{"compound": "Si2 Sn1", "space_group": "I4_1/amd", "system": "(101) slab, 4.0 Å layer with hydrogen surface passivation", "method": "DFT-PBEsol", "surface energy referenced to the bulk and molecular H2 [J m-2]": 0.222}